SrSc2HfO6 (strontium scandium hafnium oxide) (space group Imm2, No. 44) (at a pressure of 16 GPa) was studied in GGA-PBEsol, where its longest distance from Sc to its first shell of neighbours equals 2.146 Å and its change in volume equals -8.647 %. thortveitite (Sc2Si2O7) (space group C2/m) (-1% biaxial strain in the (001) plane) was studied in GGA-PBEsol, where its longest distance from Sc to its first shell of neighbours equals 2.160 Å and its strain normal to the (001) plane equals 1.025 %. Within GGA-PBEsol, Sc5In2N7 (scandium indium nitride) (space group Immm, No. 71) is found to have a longest distance from Sc to its first shell of neighbours of 2.278 Å. Within r²SCAN, LaScO3 (lanthanum scandium oxide) (space group C2/m, No. 12) (-0.5% equibiaxial strain in (100)) is found to have a longest distance from Sc to its first shell of neighbours of 2.212 Å and a strain normal to the (100) plane of 0.463 %. Within GGA-PBE, Y2Sc3N5 (yttrium scandium nitride) (space group C2/m, No. 12) (+1.5% equibiaxial strain in (001)) is found to have a longest distance from Sc to its first shell of neighbours of 2.386 Å and a strain normal to the (001) plane of -0.736 %. LuScSi2O7 (space group C2, No. 5) (+3.6% equibiaxial strain in (100)) was studied in GGA-PBEsol, where its longest distance from Sc to its first shell of neighbours equals 2.162 Å and its strain normal to the (100) plane equals -3.043 %. Within GGA-PBEsol, La3Sc2N5 (lanthanum scandium nitride) (space group C2/m, No. 12) (at a pressure of 6 GPa) is found to have a longest distance from Sc to its first shell of neighbours of 2.564 Å and a change in volume of -4.047 %.